crystal & case & theory & remark & initial-state Ga 2p binding energy shift due to the defect, for a single atom 2.6 Å from the defect centre [eV] & initial-state O 1s binding energy shift due to the defect, for a single atom 2.7 Å from the defect centre [eV] & initial-state O 1s binding energy shift due to the defect, for a single atom 2.9 Å from the defect centre [eV] & initial-state O 1s binding energy shift due to the defect, for a single atom 3.2 Å from the defect centre [eV] & initial-state In 3d binding energy shift due to the defect, for a single atom 3.2 Å from the defect centre [eV] & defect-induced initial-state O 1s binding-energy shift for one atom 3.3 Å from the defect center (lower-valued of 2 site types at that distance) [eV] \\
\hline
amorphous Al₂O₃ on an amorphous InGa₃Zn₂O₈ substrate & interstitial H (charge +1; 1.6 Å into the amorphous InGa3Zn2O8 from the interface; nearest its centre are H at 0.0 Å, O at 1.0 Å and O at 1.6 Å) in a stack & PBEsol on HSE06 geometries & atoms' shifts narrowly missed their lab check; one small model of the interface & 0.44 & 0.15 & 0.34 & 0.18 & 0.34 & 0.01 \\